Calculated properties

Task: estimate the PBE0-D3(BJ) result for the gas-phase reaction TeClI → TeCl + I (remark: spin-orbit coupling is treated only roughly).
Answer: bond dissociation enthalpy, ΔH_298 161.7 kJ mol⁻¹ and entropy of reaction, ΔS_rxn (T = 298 K, P = 1 bar) 106 J/(mol K)

Q: What does PBE0-D3(BJ) give for the gas-phase reaction Sr(iPr-amd)2 → Sr(iPr-amd) + iPr-amd (iPr-amd: N,N'-diisopropylacetamidinato) (remark: not checked against measurements)?
A: The bond dissociation enthalpy, ΔH_298 is 386.3 kJ mol⁻¹ and the entropy of reaction, ΔS_rxn (T = 298 K, P = 1 bar) is 206 J/(mol K).